Computed values

DFT (r2SCAN) run on Ca5Ga6O14 (Cmc2_1, no. 36) finished: incompressibility = 106 GPa
r2SCAN+rVV10 run on ScIr3B (Pm-3m) finished: incompressibility = 264 GPa